Q: What does GGA-PBE give for a (110) slab of cubic LuReNiAl [F-43m] (t_film = 4.4 Å)?
A: The average DOS within approximately ±0.2 eV of the Fermi level is 0.933 states/eV per atom.

Q: What does PBEsol+SOC give for hcp Ru [P63/mmc]?
A: The average DOS within approximately ±0.2 eV of the Fermi level is 0.814 states/eV per atom and the mean Fermi velocity ⟨vF⟩ is 6.634 10⁵ m/s.